Computed values

compound; symmetry; theory; result
tetragonal TaIrAl; I4mm; r2SCAN+D3(BJ); "(ρλ)_ab 12.07 10⁻¹⁶ Ω m²; ρλ product along [001] 9.999 10⁻¹⁶ Ω m²"
hexagonal TiRhGa; P6_3/mmc; DFT (PBEsol); "(ρλ)_ab 12.23 10⁻¹⁶ Ω m²; ρλ product along [001] 7.724 10⁻¹⁶ Ω m²; Hill-averaged Poisson ratio 0.350; isotropic aggregate VP 5.561 km/s; polycrystalline transverse sound velocity 2.669 km/s; θD^el 368.6 K"